DFT results

Calculations on Ir₂In₃ (space group P3̄m1) with r2SCAN yield a N(EF) of 0.61 per eV per atom.